Computed values

Calculations on extra H atom at an interstitial site near the amorphous Al$_2$O$_3$/amorphous SiO$_2$ interface (depth of 2.1 Å in amorphous Al$_2$O$_3$ from interface 1, 1 O neighbor(s) in charge state +1, 2 Al neighbor(s) in charge state -1) with HISS (remark: one site in one model; a metastable level in HSE06; its depth differs with its charge; the same calculation in HSE06 missed its lab check) yield a thermodynamic charge-state transition energy (+1/0) measured from the valence band top of amorphous Al$_2$O$_3$ of 5.65 eV and a thermodynamic charge-state transition energy (0/-1) measured from the valence band top of amorphous Al$_2$O$_3$ of 2.60 eV.